DFT results

crystal, symmetry, functional, remark, alloy formation enthalpy from the R3̄m parent compounds CdCN₂ and SrCN₂ [meV/atom]
SrCdC2N4, P2/m, WC, doubtful: it includes the strain energy of another functional's geometry, 18.29